Simulation summary

formula, space group, theory, formation energy referenced to the Cmmm phases of Na₂CdBr₄ and Na₂CdCl₄ [meV/atom]
Na₂CdBr₂Cl₂, #65, DFT (LDA), -10.04